Simulation summary

crystal	space group	system	theory	remark	conduction-band effective mass [m0]
SnGeSe2	Pmn2_1, No. 31	biaxially strained by -0.8% in the (010) plane	rev-vdW-DF2	doubtful: the gap is so narrow that the bands may be inverted	0.22
Zn5MgO6	C222, No. 21	uniaxially strained by -1.5% along [001]	r2SCAN+rVV10	-	0.22
Mg4GeSiO8	P3m1, No. 156	uniaxially strained by -0.8% along [0001]	GLLB-SC	doubtful: the differences between the cells may be largely numerical noise or rounding	0.51
LuLaO3	P3m1, No. 156	-	PBE	doubtful	1.27
PbO	-	2D form, biaxial in-plane strain ε = +1.5%	LDA	-	0.38
Mo4SSe7	Pm, No. 6	uniaxially strained by +2.4% along [100]	GFN1-xTB (tight binding)	doubtful: it relaxed to a cell whose proportions differ from the given one's by over 8%	0.98
Sn5S3Se7	Cm, No. 8	-	r2SCAN+D3(BJ)	-	0.32
Y2Al5BN8	P3m1	-	PBEsol	-	0.34
AlGaAs2	P3m1, No. 156	-	PBE	-	0.06
SnGe2SiO8	Pmmm, No. 47	-	PBE	-	0.23
Sn2PO4Cl	Ama2, No. 40	-	PBE	doubtful	0.56
ScLiF4	R-3m, No. 166	-	r²SCAN	doubtful	7.87
Bi5AsSe3Te3	P3m1, No. 156	-	PBE+D3(BJ)	doubtful: the gap is so narrow that the bands may be inverted	0.23
CLYC (YLiCs2Cl6)	-	uniaxially strained by -1% along [110]	r²SCAN	-	1.39
SbGaAlN3	Cc	-	PBEsol	-	0.60
cubic perovskite TiPbO3	-	-	PBEsol	doubtful	0.65
Pt2SnS6	P-31m, No. 162	(0001) in-plane biaxial strain of +2%, no out-of-plane cell relaxation	rev-vdW-DF2	-	0.84
Ti2SrBaO6	Amm2, No. 38	biaxially strained by +3% in the (001) plane	PBE	-	0.64
Ge3Si3N8	C2, No. 5	-	PBE	-	0.40
cubic CsGeI3	Pm-3m	-	PBE+D3	-	0.07
PtSe2	-	sheet, -2.4% uniaxial strain in its plane, at right angles to a shortest lattice vector	GFN1-xTB (tight binding)	doubtful	0.43
CsKY2Cd2N4	I-42m	-	r2SCAN+rVV10	-	0.25
Ge5SnN8	I-4, No. 82	-	GLLB-SC	-	0.20
Au2Cs2I3Cl3	Fmm2, No. 42	uniaxial strain ∥ [001]: -3.6%, transverse dimensions constant	PBE	-	0.21